[r2SCAN meta-GGA] Ba-Sr-Ca compound BaSr4Ca [P4/mmm, no. 123]: elastic constant (C11) = 14.7 GPa, elastic constant (C12) = 12.7 GPa, elastic constant (C13) = 9.0 GPa, elastic constant (C33) = 16.5 GPa, elastic constant (C44) = 12.4 GPa, elastic constant (C66) = 14.8 GPa
[r2SCAN meta-GGA] sodium magnesium mercury fluoride NaMgHgF5 [C2/c, no. 15]: quadrupole coupling size (Mg) = 3.34 MHz, highest NQR line (Mg) = 0.950 MHz